Calculated properties

We ran harmonic transition-state theory on RPBE//rev-vdW-DF2 on (CH3)3CNH2(a) → CH3C(CH2)(CH3)NH2(a) + H(a) on Ru(0001) precovered with 1.3 hexafluoroacetylacetonato ligands/nm² (1.59 nm² cell, hfac: hexafluoroacetylacetonate) (remark: any barrier to entering the layer is left out; may be too fast, as any rise to the separated fragments isn't counted) and found that its log10 of the reaction probability per collision from the gas (300 °C, if the layer doesn't block it) is -6.9.

When the reaction Ir(MeCp)(cod)* → Ir(MeCp)* + cod* on Ir(211) precovered with 7.7 NH per nm² (1.82 nm² cell, cod: 1,5-cyclooctadiene) is calculated with harmonic transition-state theory on RPBE//rev-vdW-DF2 (remark: DFT didn't follow the whole path; may be too fast, as any rise to the separated fragments isn't counted), the log10 of the reaction probability per collision from the gas (300 °C, if the layer doesn't block it) is -27.4.

When the dissociation of adsorbed NH3 to adsorbed NH2 and H on Mo(110) with 1.7 preadsorbed acetylacetonate ligands per nm² (1.75 nm² cell, acac: acetylacetonate) is calculated with harmonic transition-state theory on r²SCAN+rVV10//rev-vdW-DF2 (remark: the same calculation in rev-vdW-DF2 missed its lab check on clean surfaces' barriers; the search may have missed a lower arrangement of the layer; any barrier to entering the layer is left out), the log10 of the reaction probability per collision from the gas (300 °C, if the layer doesn't block it) is -0.1.